| Formula | Case | Method | Remark | Mean length of the bonds involved in the stretch [angstrom] |
|---|---|---|---|---|
| SiO2(101) (α-cristobalite, 4.9 single silanols/nm²) | band of the free O-H stretch of hydrogen-bonded OH2 bonded to La (one mode per cell) at the reacting site after the step La-O-H* + Hf(NMe2)4 → La-O-Hf(NMe2)3* + HNMe2 (earlier: LaCp3 binds at O-H and loses Cp as CpH, then H2O replaces the grafted group's Cp with OH, releasing CpH (twice)), 1.6 nm² cell | PBEsol | another conformer than in r2SCAN+rVV10; other bonds also changed, which the equation doesn't show; the product may have lower forms | 0.970 |